free-standing (011) slab of polar orthorhombic (Pca21) Hf0.5Zr0.5O2 with 8 cation layers, polar axis c, Hf and Zr in alternate planes, 1×2 cell, with 1 × (O²⁻ added on the positive face and O²⁻ taken off on the negative face) per 75 Å² cell; one-shot HSE06 on r2SCAN+rVV10 orbitals and geometries (remark: not checked against measurements; the k-mesh can miss a band edge); ionisation energy (polarization's positive face) 6.39 eV; ionisation energy (polarization's negative face) 6.56 eV; electron affinity (polarization's positive face) 1.90 eV; electron affinity (polarization's negative face) 2.07 eV; computed band gap (counting any surface states) 4.49 eV
otherwise H-terminated 4H-SiC(000-1) with bilayer steps, reaction SiH3CH3(g) → SiH2CH3* + H* (dissociative adsorption) at two neighbouring atoms of a step's edge (bare Si and bare Si), 2.62 nm² cell; HSE06-D3(BJ)//r2SCAN+rVV10 (remark: r2SCAN+rVV10 missed its lab check on barriers; a barrierless path may exist; a spin crossing wasn't calculated; a structure isn't fully relaxed; its electronic state is in doubt); transition-state energy (relative to the separated reactants) -0.36 eV
interstitial H in amorphous Ga2O3, mean over sites; HISS (remark: a learned potential made the glass; not checked against measurements; some of its traps are shallow in r2SCAN, and may ionise in a larger cell); energy as a hydroxyl beside two trapped electrons less that as a hydride (charge -1) -0.03 eV
amorphous indium gallium zinc oxide with an atomic ratio of In:Ga:Zn = 5:1:6, nearest metal to an H on metal at an O vacancy holding one H (charge -1; with two electrons trapped on metals); r2SCAN ΔSCF (remark: not checked against measurements; a learned potential made the glass; most sites may ionize in a larger cell; some sites aren't minima in HSE06; some sites include a lasting rearrangement of the glass; most sites are probably less stable than at charge +1); scatter (1σ) of the core-level Ga 2p binding-energy shift (over 4 sites where that is Ga) 0.29 eV
bare Ru(0001), reaction Ru(tmm)(CO)3 → C7H5O3Ru* + H* (by C-H scission; Ru(tmm)(CO)3 = tricarbonyl(trimethylenemethane)ruthenium) at a full inhibitor layer of benzaldehyde (bound by benzaldehyde → C7H5O* + ½ H2; 2.5 per nm²), 1.57 nm² cell; r2SCAN+rVV10 (remark: the inhibitors move aside, over an unknown barrier); Bader charge of the reacting C atom at the transition state -0.31 e; Bader charge of the reacting H atom at the transition state -0.03 e
reaction Ti(N(CH3)2)Cl* → Ti(N(CH3)2)* + Cl* on Si-terminated C54-TiSi2(111); rev-vdW-DF2 (remark: this method puts whole depositions too far uphill); reaction energy (each species adsorbed separately) 0.64 eV
monoclinic HfO2 [P21/c], Ag on Hf's site, net spin 0 μB at charge -1 and 1 μB at charge -2; DD-r2SCAN; transition level above valence band (-1/-2) 2.40 eV; transition level below conduction band (-1/-2) 4.18 eV
Si(NH2)2F-NHSiH3 + H3O⁺ acid hydrolysis reaction in water (Si–N cleavage, silicon nitride cluster model), no further explicit waters, etchant at 1 mol/L, associative path; ωB97M-V/SMD//B3LYP-D4 (remark: this method missed its lab check; with so few waters the separated reactants lie too high, so the etchant seems too reactive); Gibbs energy of the reactant complex relative to the separated reactants (25 °C) -66.9 kJ/mol; Gibbs energy of the first transition state relative to the separated reactants (Si-O forms and H transfer, 25 °C) -4.1 kJ/mol; Gibbs energy of the first intermediate relative to the separated reactants (adduct, 25 °C) -133.9 kJ/mol; Gibbs energy of the second transition state relative to the separated reactants (H transfer, 25 °C) -1.5 kJ/mol; Gibbs energy of the second intermediate relative to the separated reactants (adduct, 25 °C) -112.8 kJ/mol; Gibbs energy of the third transition state relative to the separated reactants (Si-N breaks, 25 °C) -82.7 kJ/mol
hydroxylated (101) face of α-cristobalite (SiO2) bearing 4.9 Q³ silanols per nm², etch step (*O)2HfF2 + H2O(g) → (*O)HfF2(OH) + *OH (H2O breaking the Hf-O back bond; once the site has reacted with 1 HF; Hf in place of the reacting Si atom; the site also has a dative bond to *OH), 1.63 nm² cell; HSE06-D3(BJ)//r2SCAN+rVV10; computed gap of the thin slab with its surface states (before the step) 7.62 eV; highest occupied level of the slab (before the step, relative to vacuum) -9.23 eV; lowest unoccupied level of the slab (before the step, relative to vacuum) -1.62 eV; computed gap of the thin slab with its surface states (with the products adsorbed) 7.52 eV
intermediate in the aqueous cleavage of the Si-O bond of Si(CH2NH2)(OH)2-OSiH3 (a cluster model of a low-k film or a silane's monolayer) by HF2⁻, 3 further explicit waters, etchant at 1 mol/L, associative path; at this point: adduct; ωB97M-V/SMD//B3LYP-D4; Si-O Wiberg bond order (bond to the leaving group) 0.51; intrinsic atomic orbital charge on the central Si 1.82 e; intrinsic atomic orbital charge on the leaving O -1.03 e; Si-F Wiberg bond order (new bond) 0.46
(Ga2Al)≡N• dangling bond near the Si3N4/polar Al0.25Ga0.75N interfaces, 1.0 Å into the Al0.25Ga0.75N from interface 2, the N face, (000-1), of Al0.25Ga0.75N against Si3N4, Fermi level at the VBM of Al0.25Ga0.75N, against H2 molecules; HSE (remark: one site in one model; a nearby site is lower; a lower state of another sort isn't counted; not checked against measurements); formation energy from the H-passivated site (charge 0) 1.98 eV
rutile titanium dioxide [P42/mnm], (H_{i}–H_{i}) defect complex, charge 0, spin 1, about C1 symmetry, nucleus: Ti with 6 O at 1.98 to 2.04 Å, with the most spin; PBEsol on HSE06 geometries; net spin on the atom (in its Voronoi cell) 0.390 electrons
F atom loss from gaseous GeF4(NH3) to form GeF3(NH3); B2GP-PLYP-D3(BJ)//ωB97X-D3(BJ) (remark: not checked against measurements); bond dissociation energy at 0 K 5.37 eV
surface reaction SiCl(CH3)3_ads → Si(CH3)3_ads + Cl_ads on single-crystal Ir(111); harmonic transition-state theory on RPBE//rev-vdW-DF2 (remark: the reactant is unbound in this method, so this means little); log10 of the forward rate constant in s⁻¹ (200 °C) 0.8; log10 of the forward rate constant in s⁻¹ (300 °C) 2.7; log10 of the forward rate constant in s⁻¹ (400 °C) 4.1
vacancy-compensated Cd-doped Pca2₁ HfO2, Cd on 3.12% of cation sites and vacancies on 1.56% of O sites, stress-free, one quasi-random Hf31CdO63 cell, single domain, axis 1 the long one and 3 along the polarization as counted from fluorite; DFT-LDA (remark: not checked against measurements); piezoelectric constant e33 -1.33 C/m²; piezoelectric constant e31 -1.10 C/m²; piezoelectric constant e32 -1.34 C/m²; piezoelectric constant e15 -0.11 C/m²; piezoelectric constant e24 0.66 C/m²
bare tungsten(110), reaction HfCp(NMe2)3 → C11H22HfN3* + H* (by C-H scission; HfCp(NMe2)3 = (cyclopentadienyl)tris(dimethylamido)hafnium) at a full inhibitor layer of pyridine (bound by pyridine → C5H4N* + ½ H2; 4.7 per nm²), less one molecule per cell,, 1.48 nm² cell, gas at 10 Pa; transition-state theory on rev-vdW-DF2//r2SCAN+rVV10 (remark: not checked against measurements; a product has no bond to the surface, and might desorb; assumes that the H is carried off; the inhibitors move aside, over an unknown barrier; with estimated vibrations); log10 of the net rate per site in s⁻¹, ignoring competing reactions (150 °C) -11.5; log10 of the net rate per site in s⁻¹, ignoring competing reactions (250 °C) -10.7; log10 of the net rate per site in s⁻¹, ignoring competing reactions (350 °C) -10.1